Calculations on the H$_\text{i}$-N$_\text{O}$ associate in sinoite (Si$_2$N$_2$O) (charge 0, atom: Si with 4 N at 1.71 to 1.73 Å, 1.7 Å from the defect) with PBEsol ΔSCF on r2SCAN geometries (remark: such values missed their lab check; the frozen core may make Si's shifts 10 to 20% too large) yield a Si 2p core-level shift relative to the perfect crystal of -0.35 eV. With r2SCAN ΔSCF on HSE06 geometries, we obtain for a Si atom (bonded to 3 O at 1.61 to 1.65 Å and 1 Si at 2.35 Å; 1.1 Å into the amorphous SiO2 from the interface) in a stack of SiO$_2$ on (110) silicon (model 2) (remark: atoms' shifts narrowly missed their lab check; one small model of the interface; the frozen core made Si's shifts 12% too large in test molecules; includes this model's interface dipole) a ΔBE(Si 2p) vs. the mean in the Si interior of 2.64 eV. With r2SCAN ΔSCF on HSE06 geometries, we obtain for a Si atom (bonded to 1 O at 1.71 Å and 2 Si at 2.45 Å; 0.0 Å from the defect's centre; at the Si/SiO2 interface at the channel's lower face) at a Si dangling bond (backed by two Si and one O) (charge -1; at the Si/SiO2 interface at the channel's lower face) in a stack of HfO$_2$/nitrided SiO$_2$/Si(001) (remark: atoms' shifts narrowly missed their lab check; one small model of the interface; the frozen core made Si's shifts 12% too large in test molecules) a Si 2p binding energy minus its mean over interior atoms of the silicon without the defect of -0.35 eV. With HSE06 ΔSCF on r2SCAN geometries, we obtain for Tc$_\text{Si}$ in diamond cubic Si (charge -1, atom: Si with 1 Tc at 2.33 Å and 3 Si at 2.36 Å, 2.3 Å from the defect) (remark: such values missed their lab check; one k-point can split like atoms by about 0.3 eV; the frozen core may make Si's shifts 10 to 20% too large) a Si 2p core-level shift relative to the perfect crystal of -0.88 eV.